DFT results

compound	space group	functional	minimum optical phonon frequency ω_min at the Γ point (imaginary modes negative) [cm^-1]
tellurium disulfide	R-3m	HSE06+D3	-77.70
ZrAlGe	P-62m	PET-OMat-S (machine-learned potential)	92.87